Computed values

Ba6NiRh (R-3, no. 148) by r²SCAN => heat of formation -0.1 eV atom⁻¹
Ti5Sb3N (P63/mcm, no. 193) by r²SCAN => heat of formation -0.8 eV atom⁻¹
NiPd5Zn4 (P4/mmm, no. 123) by r²SCAN => heat of formation -0.5 eV atom⁻¹
Zn3PBr2F (Pm, no. 6) by r²SCAN+rVV10 => heat of formation -1.0 eV atom⁻¹
SmZn5 (P6/mmm, no. 191) by r²SCAN => heat of formation -0.4 eV atom⁻¹
ZnGa5Bi (P4/mmm, no. 123) by r²SCAN => heat of formation 0.2 eV atom⁻¹
Ir2In3 (Immm) by r²SCAN => heat of formation -0.2 eV atom⁻¹
Ca3Au8In (R3m, no. 160) by r²SCAN => heat of formation -0.6 eV atom⁻¹
Ca2Al (C2/m, no. 12) by r²SCAN => heat of formation -0.2 eV atom⁻¹
HfNb2Mo8 (C2/m, no. 12) by r²SCAN => heat of formation -0.1 eV atom⁻¹
CuMnGaSe3 (Cm, no. 8) by r²SCAN => heat of formation -0.7 eV atom⁻¹
Rb2CuZn3F12 (P21/m, no. 11) by r²SCAN => heat of formation -2.4 eV atom⁻¹